Simulation summary

ZrCl4 adsorbed on Si(100)-(2×1), with one H on each dimer atom, coverage 0.85 per nm², intact by HSE06-D3//r²SCAN+rVV10 (remark: not checked against measurements) → E_slab+ads − E_slab − E_ads,free -0.71 eV
the reaction HCl* + O* → OH* + Cl* on Co(0001) by harmonic transition-state theory on rev-vdW-DF2 (remark: this method missed its lab check on barriers; the path may rise further; only an estimate, as no saddle converged) → log10(kf/s⁻¹) at 200 °C, per site at unit coverages 11.1, log10(kf/s⁻¹) at 300 °C, per site at unit coverages 11.2, log10(kf/s⁻¹) at 400 °C, per site at unit coverages 11.3, log10 of the backward rate constant in site⁻¹ s⁻¹ at 300 °C and unit coverages 0.3
w-GaN:Gd with Gd at 4.17% of cation sites, zero stress, one Ga46Gd2N48 special quasirandom structure (SQS), single-domain by HSE (remark: not checked against measurements) → piezoelectric tensor element e33 0.86 C m⁻², piezoelectric tensor element e31 -0.43 C m⁻², piezoelectric tensor element e15 -0.31 C m⁻², clamped-film piezoelectric coefficient e31,f -0.67 C m⁻²
OH-terminated amorphous SiO2 (4.1 OH nm⁻²), C atom (in a molecule with no bond to the surface; bonded to 3 H and Si; one of 3 alike) of intact adsorbed trimethyl(pyrrolidino)silane, surface concentration Γ = 0.69 nm⁻² by r²SCAN ΔSCF on r²SCAN+rVV10 geometries (remark: its lab check passed, but had no case like this; one small patch, and a learned potential made the glass; the surface is metastable, as it has a lower form; at best metastable, as a reacted form is lower) → C 1s XPS binding energy referred to the vacuum level of the surface before adsorption and calibrated to a single measured peak 290.05 eV
tetragonal (P42/nmc) Hf0.5Zr0.5O2 doped with 6.25 at.% Ce (cation basis), lattice-matched to the polar phase's (111) plane under +2% biaxial strain, own minimum-energy orientation, cation disorder from a single Hf15Zr15Ce2O64 SQS by r²SCAN (remark: not checked against measurements; the tetragonal cell is distorted, and is tetragonal only on average) → mean optical dielectric constant 4.99
InGaZnO4 (amorphous), O atom (bonded to 2 In and 1 Ga; 3.37 Å from the defect) at interstitial H (charge -1; as a hydroxyl; nearest metals Ga at 2.7 Å, In at 2.8 Å, In at 2.8 Å, Zn at 2.9 Å and In at 2.9 Å) by r²SCAN (remark: not checked against measurements; a learned potential made the glass; it may ionize in a larger cell; metals trap two of the electrons, and in HSE06 such forms are almost never as stable as charge +1; without the cell's charged background, about 0.2 eV higher per unit of positive charge; with the core hole its sign may differ) → O 1s binding energy shift in the initial-state approximation, relative to the O mean in the pristine film 0.57 eV, ΔEB(O 1s, initial state) with respect to the same site in the defect-free cell -0.01 eV
gas-phase dissociative ionization e⁻ + ZrCl(OMe) → ZrCl⁺ + OCH3 + 2 e⁻ by ωB97M-V//ωB97X-D3(BJ) (remark: not checked against measurements; a ground state's spin is unsure) → 0 K thermochemical threshold energy 11.70 eV
2H-molybdenum diselenide, Mo-site Ti by HSE (remark: a lower state may be missing; this method missed its lab check) → highest thermodynamically stable charge state 0.00 e